Simulation summary

* OsAl (space group Pm-3m), K diffusing by the vacancy mechanism, on Os's site, paired with a vacancy of Os, rich limits set by the pure elements or spontaneous vacancies, ignoring other compounds: optB86b-vdW on r2SCAN geometries (remark: the same calculation in r2SCAN missed its lab check; an upper bound; diffusion in real samples may be far faster) activation energy of diffusion with equilibrium vacancies, Os-rich 3.71 eV, activation energy of diffusion with equilibrium vacancies, Al-rich 2.97 eV
* RuSi (space group Pm-3m), Cr migration by the vacancy mechanism, on Si's site, paired with a vacancy of Si, rich limits set by the pure elements or spontaneous vacancies, ignoring other compounds: PBEsol on r2SCAN geometries (remark: the same calculation in r2SCAN missed its lab check; diffusion in real samples may be far faster) activation energy of diffusion with equilibrium vacancies, Ru-rich 3.92 eV, activation energy of diffusion with equilibrium vacancies, Si-rich 4.84 eV
* rhodium aluminide (RhAl) (space group Pm-3m), Na diffusing by the vacancy mechanism, on Al's site, paired with a vacancy of Al, rich limits set by the pure elements or spontaneous vacancies, ignoring other compounds: optB86b-vdW on r2SCAN geometries (remark: the same calculation in r2SCAN missed its lab check; an upper bound; diffusion in real samples may be far faster) activation energy of diffusion with equilibrium vacancies, Rh-rich 2.12 eV, activation energy of diffusion with equilibrium vacancies, Al-rich 3.85 eV
* rhenium (Re) (space group P63/mmc), K diffusing by the vacancy mechanism, on Re's site, paired with a vacancy of Re: optB86b-vdW on r2SCAN geometries (remark: the same calculation in r2SCAN missed its lab check on differences between solutes; may not be converged with the cell's size) diffusion activation energy at the equilibrium vacancy concentration 3.90 eV, activation energy for diffusion with a frozen-in vacancy concentration 0.57 eV
* molybdenum disilicide (MoSi2) (space group I4/mmm), Cd diffusing by the vacancy mechanism, on Si's site, paired with a vacancy of Si, rich limits set by the pure elements or spontaneous vacancies, ignoring other compounds: PBEsol on r2SCAN geometries (remark: the same calculation in r2SCAN missed its lab check; may not be converged with the cell's size; diffusion in real samples may be far faster) activation energy of diffusion with equilibrium vacancies, Mo-rich 2.53 eV, activation energy of diffusion with equilibrium vacancies, Si-rich 3.44 eV
* nickel monoaluminide (NiAl) (space group Pm-3m), Sb diffusing by the vacancy mechanism, starting from Sb on Ni's site and a vacancy of Ni, whose lowest pair has Sb moved to Al's site, rich limits set by the pure elements or spontaneous vacancies, ignoring other compounds: optB86b-vdW on r2SCAN geometries (remark: the same calculation in r2SCAN missed its lab check; may not be converged with the cell's size; an upper bound; diffusion in real samples may be far faster) activation energy of diffusion with equilibrium vacancies, Ni-rich 2.79 eV, activation energy of diffusion with equilibrium vacancies, Al-rich 1.72 eV
* tungsten (W) (space group Im-3m), Ca diffusing by the vacancy mechanism, on W's site, paired with a vacancy of W: PBEsol on r2SCAN geometries (remark: the same calculation in r2SCAN missed its lab check on differences between solutes) diffusion activation energy at the equilibrium vacancy concentration 4.85 eV, activation energy for diffusion with a frozen-in vacancy concentration 1.44 eV
* Ni2Al3 (space group P-3m1), Nb diffusing by the vacancy mechanism, on Al's site, paired with a vacancy of Al, rich limits set by the pure elements or spontaneous vacancies, ignoring other compounds: RPBE on r2SCAN geometries (remark: the same calculation in r2SCAN missed its lab check; a structure wasn't relaxed in its final electronic state; an upper bound; diffusion in real samples may be far faster) activation energy of diffusion with equilibrium vacancies, Ni-rich 2.28 eV, activation energy of diffusion with equilibrium vacancies, Al-rich 3.27 eV